Computed values

Li₃POSe₃ (space group Cm) | r2SCAN | mean atomic volume: 19.4 Å^3/atom
Cd3STe2 (space group Imm2), on the lattice of Hg3STe2 | PBEsol | calculated E_g^dir: 0.449 eV
CaNiSi2 (space group Cmcm) | r2SCAN | unit-cell parameter a: 4.084 Å | lattice constant b: 16.74 Å | unit-cell parameter c: 3.901 Å | density: 3.859 g/cm3 | mean distance to the closest neighbouring atom: 2.480 Å | minimum nearest-neighbour distance for Ni: 2.290 Å
CsRbSn₂O₃ (space group R3̄m) | PBEsol | electron band mass: 0.28 m_0
Au₂Ag₆Bi (space group Immm), external pressure of 3 GPa | r2SCAN (remark: doubtful: the k-mesh, or the interpolation on it, may be too coarse) | unit-cell parameter a: 3.063 Å | lattice constant b: 8.829 Å | unit-cell parameter c: 12.16 Å | longest Bi–X distance (X = first-shell neighbor): 3.063 Å
KMg₄PAs₂ (space group P4/mmm) | MACE-MPA-0 (machine-learned potential) | C11: 71.05 GPa | C12: 17.48 GPa | C13: 13.01 GPa | C33: 50.78 GPa | C44: -0.86 GPa
Sn₃Ge₃Se₅Te (space group P4mm) | PET-OMat-S (machine-learned potential) | mean atomic volume: 26.6 Å^3/atom
SiSe2 (space group Ibam), +1.5% uniaxial strain along [100] | PBEsol+D3(BJ) | calculated E_g^dir: 2.149 eV
Ba₂AuN (space group Cmcm) | MACE-MPA-0 (machine-learned potential) | mean atomic volume: 28.6 Å^3/atom
InBi (space group P4/nmm) | PBEsol (remark: without LO-TO splitting) | highest phonon wavenumber at q = 0 (without LO–TO splitting): 121 cm^-1
InGaSe₂ (space group P4/mmm) | HSE06 (remark: doubtful: it includes the strain energy of another functional's geometry) | ΔE_f: -0.41 eV/atom
GdNi₂P₂ (space group I4/mmm), ε_[100] = -0.8%, uniaxial | PBEsol | net magnetic moment μ: 1.38 μ_B/atom
Sn₂SiGe₅C₂ (space group Cm), +2% (001) biaxial strain | PBEsol | mean atomic volume: 19.9 Å^3/atom
Mg2PbCl6 (space group P-31m), -1.5% biaxial strain in the (0001) plane | PBEsol (remark: doubtful) | m_h* (harmonic average over directions): 1.379 m_0
Fe3Al2 (space group Fdd2), -0.8% biaxial strain in the (010) plane | PBEsol | net magnetic moment μ: 1.18 μ_B/atom
MgHgSi₂As₄ (space group Ama2) | HSE06 (remark: doubtful: it includes the strain energy of another functional's geometry) | ΔE vs. I4̄ order: 96.78 meV atom⁻¹
Co₂PtNi₃ (space group P3m1) | WC | density of states N(E) averaged over approximately E_F ± 0.2 eV: 1.237 states/eV per atom | spin polarisation of the electronic states near the Fermi level: -72.44 % | maximum spin magnetic moment on a single atom: 1.797 μB
Ga3In4As4Sb3 (space group R3m) | HSE06 | calculated bandgap: 0.41 eV
RbCoGaF₆ (space group P3̄1m) | PBEsol | net magnetic moment μ: 0.36 μ_B/atom
Ir5Au (space group Cmmm), +1% biaxial strain in the (100) plane | r2SCAN | unit-cell parameter a: 3.851 Å | lattice constant b: 11.90 Å | unit-cell parameter c: 3.919 Å | density: 21.42 g/cm3 | mean distance to the closest neighbouring atom: 2.691 Å | shortest Au–X distance (X in the first shell): 2.747 Å
La₃FeSn (space group P4mm) | HSE06 | calculated bandgap: 0.00 eV
PbGe2SeTe2 (space group I4/mmm) | SOGGA11 | electron band mass: 0.11 m_0
KRb₅Cu₂Br₄ (space group C2/m) | PET-MAD-S 1.6 (machine-learned potential) | bulk elastic modulus: 11 GPa
Zr2Pt2S7Se (space group Cm), at 4 GPa | HSE12s | calculated bandgap: 1.12 eV